DFT results

HSE06 run on cubic tin(IV) oxide [Fd-3m, No. 227] finished: computed smallest direct band-gap energy Eg,dir = 3.57 eV, computed Eg (with SOC) = 3.58 eV [measured: SnO2 (P42/mnm): band gap = 3.6 eV (n-type); SnO2 (tetragonal): band gap = 3.6 eV (bulk value)]
r²SCAN run on rhombohedral K2SbZn [R3m, No. 160] finished: mean atomic volume = 42 Å3/atom
r²SCAN run on tetragonal Tc3W [P42/mmc, No. 131], (211) slab finished: WF = 4.5 eV
r²SCAN run on cubic AgAl2Ni [Fm-3m, No. 225] finished: incompressibility = 143 GPa
r²SCAN run on tetragonal Au4Pt [I4/m, No. 87] finished: electrical resistivity of a square nanowire 8 nm wide at room temperature (r2SCAN) = 16.2 μΩ-cm
r2SCAN+rVV10 run on monoclinic K2PrS4Sb [P21, No. 4], (11-3) slab finished: specific surface energy = 0.4 J/m2
r²SCAN run on BaSrSbI [R3m] finished: mean atomic volume = 43 Å3/atom
HSE06 run on triclinic Au2CdS4Sn [P-1, No. 2], temperature: 300 finished: largest eigenvalue of the κl tensor at room temperature (HSE06 + BTE) = 5.14 W/m-K, orientation-averaged phonon thermal conductivity at room temperature excluding phonon-isotope scattering (BTE with the HSE06 hybrid functional) = 3.25 W/m-K, Γ_4ph/Γ_total of heat-carrying modes (300 K, BTE, HSE06) = 14.3 %, cutoff MFP giving half of the total lattice thermal conductivity at room temperature by the BTE with the HSE06 hybrid functional = 92.1 nm, κL along a at room temperature (HSE06, BTE) = 4.74 W/m-K, bb component of the lattice thermal conductivity tensor at room temperature (BTE with HSE06 force constants) = 2.01 W/m-K
r2SCAN+rVV10 run on Zn7CoTe8 [F-43m] finished: density ρ = 5.72 g cm⁻³, E_hull (compound itself excluded from the hull) = 27 meV per atom, energy of cohesion = 2.76 eV per atom
PBEsol, with HSE06's band energies run on hexagonal molybdenum(IV) selenide [P63/mmc, No. 194], carriers: holes finished: full-matrix-element hole mobility along the axis where it is largest = 380 cm² V⁻¹ s⁻¹, basal-plane μp = 380 cm² V⁻¹ s⁻¹, μh along c (tetragonal, trigonal or hexagonal) = 150 cm² V⁻¹ s⁻¹, hole mobility weighted by the density-of-states effective mass to the power 3/2 = 220 cm² V⁻¹ s⁻¹, hole momentum relaxation time = 140 fs, abs(S) at nh = 10¹⁸ cm⁻³ (same model) = 420 μV K⁻¹
r²SCAN run on DyAs [Fm-3m] finished: r2SCAN electron-phonon resistivity at room temperature in the lowest-resistivity direction = 29.66 μΩ-cm, resistivity anisotropy ρ_max/ρ_min (r2SCAN) = 1.00, phonon-limited resistivity at 77 K from the Ziman formula (r2SCAN) = 4.13 μΩ-cm, temperature coefficient of the phonon-limited resistivity at room temperature in r2SCAN = 0.365 % per K, τ_Drude (300 K, r2SCAN) = 40.3 fs, plasma energy ħω_p (r2SCAN) = 2.02 eV
r2SCAN+rVV10 run on W7MoTe16 [Pm] finished: phonon mean-free-path at a normalised accumulated thermal conductivity of 0.5 at room temperature (Peierls–Boltzmann equation, r²SCAN) = 74.6 nm, 4ph scattering rate Γ_4ph normalised by the total rate for heat-carrying modes at room temperature (BTE with r2SCAN force constants) = 3.0 %
r²SCAN run on Ca10Sc2N7 [P-3m1] finished: density ρ = 2.50 g cm⁻³, E_hull (compound itself excluded from the hull) = 66 meV per atom, energy of cohesion = 4.39 eV per atom, density of states at the Fermi level = 0.19 per eV per atom
ensemble Monte Carlo (on r2SCAN's valleys corrected by HSE06) run on orthorhombic AgHgInS3SeZn [P2221, No. 17] finished: mean electron velocity over the first 50 nm of travel (E = 100 kV/cm) = 3.20 10⁷ cm/s, electron vd (100 kV/cm) = 1.09 10⁷ cm/s
HSE06+D3 run on 1T-VCl2 [P-3m1] finished: net magnetization = 0.0 μ_B/atom
r²SCAN run on hexagonal S2Sn2W [P-6m2, No. 187] finished: rms group velocity of electrons at the Fermi energy = 11.89 10⁵ m/s, a-axis plasma frequency = 8.13 eV, ωp (E ∥ b) = 8.13 eV, Drude plasma frequency for E ∥ c = 1.37 eV
DD-RSH-CAM with spin-orbit coupling run on trigonal BaCa2O3 [P-3m1, No. 164] finished: computed band-gap energy = 5.2 eV
r2SCAN, from the Fermi surface run on triclinic Ge8RuY4 [P-1, No. 2] finished: average plasma frequency = 2.09 eV
r²SCAN run on LaCuO3 [R-3c] finished: density ρ = 7.22 g cm⁻³, density of states at the Fermi level = 0.26 per eV per atom
r2SCAN+rVV10 run on NaAlSb4 [Pnma], (001) surface finished: specific surface energy = 0.5 J/m2
Boltzmann equation in PET-MAD, on a structure that the potential relaxed and DFT didn't run on orthorhombic Be2O3Zn [Cmc21, No. 36], temperature: 300 finished: fractional contribution of the wave-like channel to κph at room temperature from the BTE using a machine-learning potential (MLP) = 1.35 %, fractional four-phonon scattering rate Γ4/Γ_tot of heat-carrying phonons at room temperature from the Boltzmann transport equation (BTE) using an ML interatomic potential = 3.6 %, phonon mean free path at 50% cumulative lattice thermal conductivity at room temperature (BTE, machine-learning potential) = 158.5 nm, lattice thermal conductivity along the a axis at room temperature from the Boltzmann transport equation with a machine learning interatomic potential = 25.03 W/m-K, κL along b at room temperature (BTE, MLIP) = 30.30 W/m-K, lattice thermal conductivity κL in the c direction at room temperature from the phonon BTE with a machine learning interatomic potential = 29.76 W/m-K
a learned potential, quasi-harmonic to first order, on a structure that the potential relaxed and DFT didn't run on trigonal O6PtSbY [P312, No. 149] finished: average linear thermal expansion coefficient at room temperature (machine-learning potential) = 3.3 ×10⁻⁶ K⁻¹, linear thermal expansivity α averaged over 300–1000 K with a machine-learned force field = 4.4 ×10⁻⁶ K⁻¹, MLIP-predicted mode-averaged Gruneisen parameter at room temperature = 0.66, MLIP-predicted isochoric thermal pressure coefficient at room temperature = 1.58 MPa/K, lattice thermal expansion coefficient (1/a)(da/dT) at room temperature with an ML potential = 2.3 ×10⁻⁶ K⁻¹, MLIP-predicted axial thermal expansion coefficient αb at room temperature = 2.3 ×10⁻⁶ K⁻¹
r²SCAN run on cubic CaCu2H6K [Fm-3m, No. 225] finished: mean atomic volume = 10 Å3/atom
HSE06 run on monoclinic copper chromium thiophosphate [P21/c, No. 14] finished: computed band-gap energy = 2.3 eV